thermal ALD of NiSi on Ni/Si-terminated NiSi(111) from Ni(iPr-amd)2, then SiH2I2, doses: 10 Pa for 2 s then 100 Pa for 10 s, with 5 s purges, iPr-amd: N,N'-diisopropylacetamidinate
functional: a mean-field microkinetic model on rev-vdW-DF2 (worse than guessing on published processes)
remark: this model missed its lab check; growth from the precursor alone may be false; the precursor already loosens a ligand as it lands; the model has no sink for the precursor's carbon, so any that stays limits growth; some by-products' volatility is assumed; no growth of NiSi, with solid SiC favoured; that may be false, as this functional puts deposition too far uphill; not yet steady
net Ni GPC at 100 °C: 0.0061 atoms/nm²
net Si GPC at 100 °C: 0.035 atoms/nm²
net Ni GPC at 300 °C: 0.00 atoms/nm²
net Si GPC at 300 °C: 0.0095 atoms/nm²

amorphous In-Ga-Zn-O (In:Ga:Zn = 2:3:1), O atom (bonded to 2 In and 1 Ga; 3.80 Å from the defect) at an O vacancy holding one H (charge +1; as H on metal; the missing O was bonded to 2 In, 1 Ga and 1 Zn; nearest metals Ga at 1.8 Å, In at 2.1 Å, Zn at 2.5 Å, In at 2.5 Å and In at 3.6 Å)
functional: LAK on r²SCAN geometries
remark: such values missed their lab check; a learned potential made the glass
¹⁷O QCC (C_Q): 4.84 MHz